First-principles data

Compound; Case; Functional; Remark; Result
gaseous Nb(OH); name: hydroxoniobium; r²SCAN-D4//ωB97X-D3(BJ); the triplet is spin-contaminated, so the true gap may differ much; triplet energy relative to the quintet (without ZPE) 0.78 eV
the aqueous cleavage of the Ge-Si bond of GeH(SiH3)F-SiH3 (a cluster model of SiGe) by HF; 3 further explicit waters, etchant at 1 mol/L, associative path; PBE0-D3(BJ)/SMD//B3LYP-D4; this method missed its lab check; "reactant-complex free energy at 25 °C, referenced to the free reactants 25.8 kJ/mol; Gibbs energy of the addition intermediate at 25 °C measured from the isolated reactants 40.2 kJ/mol; G_rel of transition state 2 (H transfer and Ge–Si bond rupture, 25 °C, zero at the isolated reactants) 154.2 kJ/mol; relative Gibbs energy of the post-reaction complex (25 °C, separated reactants as zero) 14.3 kJ/mol"